DFT results

compound & space group & method & result \\
\hline
Er2Na3TbTe6 & C2/m & r2SCAN+rVV10 & nearest neighbours (Er–Te) 3.05 Å; nearest neighbours (Tb–Te) 3.08 Å; nearest neighbours (Na–Te) 3.19 Å \\
AuRu2Zr3 & P4/mmm & r2SCAN & nearest neighbours (Zr–Ru) 2.82 Å; nearest neighbours (Zr–Au) 2.98 Å \\
Co3OF5 & P-1 & r2SCAN+U & nearest neighbours (Co–O) 1.73 Å; nearest neighbours (Co–F) 1.96 Å \\
La2Ag2Au3 & Cmcm & r2SCAN & nearest neighbours (Au–Au) 2.69 Å; nearest neighbours (Ag–Au) 2.74 Å; nearest neighbours (La–Au) 3.13 Å \\
Cs2U3OsO12 & R-3m & r2SCAN & nearest neighbours (Os–O) 1.94 Å; nearest neighbours (U–O) 2.07 Å; nearest neighbours (Cs–O) 3.36 Å \\
AgAl5Te8 & F-43m & r2SCAN+rVV10 & nearest neighbours (Ag–Te) 2.69 Å; nearest neighbours (Al–Te) 2.69 Å \\
TaTiZn4 & Pmmm & r2SCAN & nearest neighbours (Zn–Zn) 2.42 Å; nearest neighbours (Ti–Zn) 2.83 Å; nearest neighbours (Ta–Zn) 2.84 Å \\
C20H26N4O6 & P-1 & r2SCAN+rVV10 & nearest neighbours (H–N) 1.02 Å; nearest neighbours (C–H) 1.08 Å; nearest neighbours (C–O) 1.23 Å; nearest neighbours (C–C) 1.39 Å \\
Y3SbS6 & Cmc21 & r2SCAN & nearest neighbours (Sb–S) 2.50 Å; nearest neighbours (Y–S) 2.72 Å \\
CrLi4O6Si & C2 & r2SCAN+U & nearest neighbours (Si–O) 1.79 Å; nearest neighbours (Cr–O) 1.84 Å; nearest neighbours (Li–O) 1.99 Å \\
Cl6InPbSc & P312 & r2SCAN+rVV10 & nearest neighbours (Sc–Cl) 2.50 Å; nearest neighbours (Pb–Cl) 2.87 Å; nearest neighbours (In–Cl) 3.13 Å \\
NaAu(CN3S2)2·3H2O & P-1 & r2SCAN+rVV10 & nearest neighbours (Na–O) 2.39 Å \\
CdF12Sb2 & P-1 & r2SCAN+rVV10 & nearest neighbours (Sb–F) 1.85 Å; nearest neighbours (Cd–F) 2.22 Å \\
NbPd2Ti & P4/mmm & r2SCAN & nearest neighbours (Pd–Pd) 2.79 Å; nearest neighbours (Ti–Nb) 2.79 Å \\
CoLa2NPd & P4/mmm & r2SCAN & nearest neighbours (Co–N) 1.83 Å; nearest neighbours (La–N) 2.61 Å; nearest neighbours (La–Pd) 3.18 Å \\
Ca2Cu4Sb3Sn & P-4m2 & r2SCAN & nearest neighbours (Cu–Sb) 2.52 Å; nearest neighbours (Cu–Sn) 2.68 Å; nearest neighbours (Ca–Sb) 3.29 Å \\
BaBr6LaNa & P-31c & r2SCAN+rVV10 & nearest neighbours (Na–Br) 2.92 Å; nearest neighbours (La–Br) 2.94 Å; nearest neighbours (Ba–Br) 3.21 Å \\
SrLu2F8 & C2/m & r2SCAN & nearest neighbours (Lu–F) 2.20 Å; nearest neighbours (Sr–F) 2.53 Å \\
Ag2Al2CaCu & Cmmm & r2SCAN & nearest neighbours (Cu–Al) 2.50 Å; nearest neighbours (Ag–Al) 2.70 Å; nearest neighbours (Ca–Al) 3.19 Å \\
CsIO6Pt & P312 & r2SCAN & nearest neighbours (I–O) 1.91 Å; nearest neighbours (Pt–O) 2.01 Å; nearest neighbours (Cs–O) 3.04 Å \\
Al4GeLa2Pd3 & P-4m2 & r2SCAN & nearest neighbours (Pd–Al) 2.47 Å; nearest neighbours (Al–Ge) 2.60 Å; nearest neighbours (La–Al) 3.32 Å \\
Ba5NiAu & C2/c & r2SCAN & nearest neighbours (Ba–Ni) 2.88 Å; nearest neighbours (Ba–Au) 3.17 Å \\
Al4FeLa & P2_1/m & r2SCAN & nearest neighbours (Fe–Al) 2.36 Å; nearest neighbours (Al–Al) 2.57 Å; nearest neighbours (La–Al) 3.14 Å \\
Pb2Cu(OH)4Cl2 & P4mm & r2SCAN+U+rVV10 & nearest neighbours (O–H) 0.97 Å; nearest neighbours (Cu–O) 1.97 Å; nearest neighbours (H–Cl) 2.33 Å; nearest neighbours (Pb–O) 2.45 Å; nearest neighbours (Cu–Cl) 2.50 Å \\